Calculated properties

Within r²SCAN, the (111) face of Ga7Hf6Pd16 (space group Fm-3m, #225) is found to have a surface energy σ of 1.63 J/m^2.
The (10-10) face of Si3Ti2Zr3 (space group P63/mcm, #193) was studied in r²SCAN, where its surface energy σ equals 2.19 J/m^2.
The (012) face of Al3O6V (space group R-3, #148) was studied in r2SCAN+U, where its surface energy σ equals 1.72 J/m^2.
The (211) face of GeTi (space group Pnma, #62) was studied in GGA-PBEsol, where its surface energy σ equals 1.56 J/m^2.
Within r²SCAN, the (100) face of AlLaO6SrTi (space group F-43m, #216) (remark: may be polar) is found to have a surface energy σ of 1.57 J/m^2.
The (023) face of Pt7RuV4 (space group Cmm2, #35) was studied in LDA, where its surface energy σ equals 2.49 J/m^2.
Within r²SCAN, the (11-1) face of LiO32Sr15 (space group Cm, #8) is found to have a surface energy σ of 0.69 J/m^2.
Within r²SCAN, the (110) face of ordered Sn0.5Si0.5O2 (space group I41/amd, #141) is found to have a surface energy σ of 1.32 J/m^2.
Within r2SCAN+rVV10, the (102) face of Br2Ca2ClFILi (space group P21/m, #11) (remark: perhaps lowered by a distortion) is found to have a surface energy σ of 0.24 J/m^2.
The (120) face of S4SiTh (space group P21/c, #14) was studied in GGA-PBEsol, where its surface energy σ equals 0.40 J/m^2.
The (11-20) surface of Pb2HfO4 (space group R-3m) was studied in r2SCAN+U (remark: perhaps lowered by a distortion), where its surface energy σ equals 0.13 J/m^2.
The (211) face of HfTaTc2 (space group Fm-3m, #225) was studied in r²SCAN, where its surface energy σ equals 3.05 J/m^2.
Within r²SCAN, the (112) face of AgInS4Se2Sn2 (space group I41/amd, #141) is found to have a surface energy σ of 0.35 J/m^2.
Within GGA-PBEsol, the (103) face of BeCd2Te4Zn (space group I-4, #82) is found to have a surface energy σ of 0.47 J/m^2.
The (100) face of Ba25O32Ra7 (space group Pm-3m, #221) was studied in LDA, where its surface energy σ equals 0.43 J/m^2.
Within r²SCAN, the (210) face of Al2LiRu (space group Fm-3m, #225) is found to have a surface energy σ of 1.74 J/m^2.